Calculated properties

reaction Mo(CH2CHCH2)Cp(CO)2* → Mo(CH2CHCH)Cp(CO)2* + H* on Mo(110) precovered with 1.7 CH2CHCH2 per nm², periodic surface cell of 1.75 square nanometres / rev-vdW-DF2 (remark: this method missed its lab check on clean surfaces' barriers) / transition-state energy referenced to the vapour-phase reactant -4.32 eV / ΔEa,app (covered − clean), with gas-phase reference states 0.06 eV
reaction Ru(PhEt)(chd)* → Ru(cyclo[C(CHCH3)CHCHCHCHCH])(chd)* + H* on Ru(0001) precovered with 7.5 NH per nm², 1.59 nm² cell, PhEt: ethylbenzene, chd: 1,3-cyclohexadiene / rev-vdW-DF2 (remark: this method missed its lab check on clean surfaces' barriers; any barrier to entering the layer is left out) / transition-state energy referenced to the vapour-phase reactant -0.45 eV